Calculated properties

Cu2GeTe3 (space group Fdd2), neutral Cu vacancy (site 2 of 3), 24-atom cell
functional: r²SCAN+SOC
density of states within about 0.4 eV of the Fermi level: 0.285 states/eV per atom

IrPt₃Ni₃ (space group R-3)
functional: r2SCAN
density of states within about 0.4 eV of the Fermi level: 1.139 states/eV per atom
spin polarisation near the Fermi level: -34.46 %
largest spin moment on one atom: 0.924 μB

MnPdNi₃ (space group Cm)
functional: r2SCAN
density of states within about 0.4 eV of the Fermi level: 0.895 states/eV per atom
spin polarisation near the Fermi level: -54.61 %
largest spin moment on one atom: 3.443 μB

Y₂Pt₄Ga₃Si (space group P-4m2)
functional: PBEsol
density of states within about 0.4 eV of the Fermi level: 0.441 states/eV per atom

ZnWN₂ (space group P6₃mc), N-site Si (Si_N) (6-fold site), 6.25% Si doping
functional: rSCAN
density of states within about 0.4 eV of the Fermi level: 0.098 states/eV per atom

Ta₂NbWS₈ (space group Pmm2), neutral W on the Ta site (W_Ta) (site 1 of 2), 24-atom supercell
functional: rVV10
density of states within about 0.4 eV of the Fermi level: 0.543 states/eV per atom

SnPtTe₄ (space group P-1)
functional: r²SCAN+rVV10
density of states within about 0.4 eV of the Fermi level: 0.207 states/eV per atom

LaCrFeP₂ (space group I-4m2), Fe-site Ni (Ni_Fe), on 1 of 5 sublattice sites
functional: PBEsol
density of states within about 0.4 eV of the Fermi level: 0.791 states/eV per atom
spin polarisation near the Fermi level: -16.78 %
net spin moment of the cell: 11.11 μB
largest spin moment on one atom: 1.461 μB

W3ReS7Se (space group P3m1)
functional: GFN1-xTB (tight binding)
density of states within about 0.4 eV of the Fermi level: 0.284 states/eV per atom

HfMoN₂ (space group P312), Mo-site vanadium (site 3 of 3), on 1 of 9 sublattice sites
functional: PBEsol
density of states within about 0.4 eV of the Fermi level: 0.327 states/eV per atom

Ni₄AuZn₃ (space group Pmma), neutral Ni on the Zn site (Ni_Zn) (site 3 of 3), 32-atom supercell
functional: r2SCAN
density of states within about 0.4 eV of the Fermi level: 0.732 states/eV per atom

β-LaYbS₃, La-site Ca (Ca_La), on 1 of 6 sublattice sites
functional: r2SCAN
remark: doubtful
density of states within about 0.4 eV of the Fermi level: 2.731 states/eV per atom